Calculated properties

compound  symmetry  system  functional  remark  result
rutile TiO2 with 2 Al for Ti and 1 O vacancy in 16 formula units  -  lowest arrangement found, (101) film at +2% biaxial strain, space group P1, the ideal rutile cell's axes  DFT (LDA)  not checked against measurements; the rutile cell can't hold a distortion that may lower it; for one orientation of the dopants; undoped rutile TiO2 comes out much too soft; includes local shifts around the defects  mean polar off-centring of titanium along the a axis 0.024 angstrom; mean polar displacement Δ_Ti along b 0.028 angstrom; average polar shift of Ti in the c direction 0.033 angstrom
dissociation of adsorbed CH₃CH₂CH₃ into adsorbed CH₃CH₂CH₂ and H on the Al/Rh-terminated RhAl(110) surface  -  -  harmonic transition-state theory on optB88-vdW//rev-vdW-DF2  the same calculation in rev-vdW-DF2 missed its lab check on barriers  log10(k_f/s⁻¹) at 200 °C 3.3; log10(k_f/s⁻¹) at 300 °C 4.9; log10(k_f/s⁻¹) at 400 °C 6.0; log10 of the reverse rate coefficient in s⁻¹ per surface site at 300 °C, for unit coverages of the reacting species 8.2; log10 of the probability of reaction per surface impingement from the gas at 300 °C -6.8
amorphous In-Zn oxide (In:Zn = 1:3)  -  O atom (bonded to 3 In and 1 Zn; 2.96 Å from the defect) at an O vacancy holding one H (charge +1; as H on metal; the missing O was bonded to 2 In and 2 Zn; nearest metals In at 2.1 Å, Zn at 2.2 Å, In at 2.5 Å, Zn at 2.7 Å and Zn at 2.7 Å)  DFT (r2SCAN)  such values missed their lab check; a learned potential made the glass  C_Q(¹⁷O) 2.55 MHz; EFG asymmetry parameter η 0.60
gas-phase dissociative electron attachment e⁻ + SnHMe → SnH + CH3⁻  -  -  r2SCAN-D4//ωB97X-D3(BJ)  not checked against measurements  thermodynamic threshold (T = 0 K) 2.24 eV
nickel monosilicide  No. 62  In_Ni  DFT (r2SCAN)  not checked against measurements  E_sol(In), μ_In = E_bulk(In), μ_Ni = E_bulk(Ni) 4.04 eV
wurtzite AlN doped with 8.33% La on the cation sites  -  (0001) thin film under +2% biaxial strain, one quasirandom Al₄₄La₄N₄₈ supercell  r2SCAN+rVV10  this method missed its lab check  electronic dielectric constant in the basal plane 4.72; high-frequency relative permittivity ε_∞ along c 4.82
two-atom system of uncharged O and Bi in free space  -  lowest of the calculated electronic states  scalar-relativistic r2SCAN  -  energy spacing of the two most stable electronic configurations identified at an interatomic distance of 1.1 Å 0.22 eV
gaseous 4-NCC6H4NH2⁺  -  doublet, cation of: 4-aminobenzonitrile  ωB97X-D3(BJ)  -  N-H bond distance 1.013 angstrom; shortest C–N bond 1.154 angstrom; longest C–N bond length 1.324 angstrom; minimum C-C bond length 1.369 angstrom; max. bond length d(C-C) 1.441 angstrom; C-H bond distance 1.093 angstrom